Computed values

1. ordered Ta0.25Nb0.75C in Cmmm, no. 65: PET-OMat-S (machine-learned potential) enthalpy of formation -0.55 eV atom⁻¹
2. V3SbF12 in Im-3m, no. 229: PBE+U enthalpy of formation -3.02 eV atom⁻¹
3. La3LuO6 in Cm, no. 8: PBE (remark: doubtful: it includes the strain energy of another functional's geometry) enthalpy of formation -3.47 eV atom⁻¹
4. Li4PdCdIn2 in R3m: PET-OMAD-S (machine-learned potential) enthalpy of formation -0.40 eV atom⁻¹
5. CsSnBrI2 perovskite in P4/mmm, no. 123: PBEsol enthalpy of formation -1.20 eV atom⁻¹
6. ZrGeO4 in P-4m2, no. 115: PBEsol (remark: doubtful: it includes the strain energy of another functional's geometry) enthalpy of formation -2.35 eV atom⁻¹
7. GaY2BSb4 in Pm, no. 6: PET-MAD-S 1.6 (machine-learned potential) enthalpy of formation -0.42 eV atom⁻¹
8. Mn2CoAuGe2 in P-6m2: r2SCAN (remark: not the ground state; doubtful: it includes the strain energy of another functional's geometry) enthalpy of formation 0.00 eV atom⁻¹
9. Rh4PbAs in R-3m, no. 166: PBEsol enthalpy of formation -0.03 eV atom⁻¹
10. ZrTi2MoSi8 in C222: WC (remark: doubtful: it includes the strain energy of another functional's geometry) enthalpy of formation -0.60 eV atom⁻¹
11. ordered In0.6Al0.4As0.6Sb0.4 in R3m, no. 160: vdW-DF-cx (remark: doubtful: it includes the strain energy of another functional's geometry) enthalpy of formation -0.15 eV atom⁻¹
12. Y2SeTe2 in P-6m2, no. 187: PBE enthalpy of formation -1.38 eV atom⁻¹
13. Ge4C in Imma: LDA enthalpy of formation 0.65 eV atom⁻¹
14. CSi2O6 in C222, no. 21: PBEsol enthalpy of formation -2.18 eV atom⁻¹
15. K2BiNbO6 in Fm-3m, no. 225: PBE enthalpy of formation -1.67 eV atom⁻¹
16. Mg5Zn2O7 in C2/m, no. 12: PBE+D3(BJ) (remark: doubtful: the cell isn't fully relaxed) enthalpy of formation -2.34 eV atom⁻¹
17. Ru3Co2Al5 in C2/m, no. 12: PBE enthalpy of formation -0.64 eV atom⁻¹
18. Cu4BN2Cl in P4/mmm, no. 123: PET-OMAD-S (machine-learned potential) enthalpy of formation 0.10 eV atom⁻¹
19. InGaAlP3 in P3m1: PBE enthalpy of formation -0.41 eV atom⁻¹
20. Bi4S3Te3 in P2/m: MACE-MPA-0+D3(BJ) (machine-learned potential) enthalpy of formation -0.32 eV atom⁻¹
21. ordered Ga0.5In0.5N in P3m1, no. 156: PET-OMat-S (machine-learned potential) enthalpy of formation -0.17 eV atom⁻¹
22. GaIn2P2As in P3m1, no. 156: PET-OMAD-S (machine-learned potential) enthalpy of formation -0.24 eV atom⁻¹
23. Mn3Fe3GaSi in R3m, no. 160: PBE (remark: doubtful) enthalpy of formation -0.19 eV atom⁻¹
24. BiPO4 in Cmmm, no. 65: PBEsol enthalpy of formation -1.41 eV atom⁻¹ [measured: BiPO4 (monoclinic, P21/c): formation enthalpy = -1173 kJ/mol, or -2.026 eV/atom]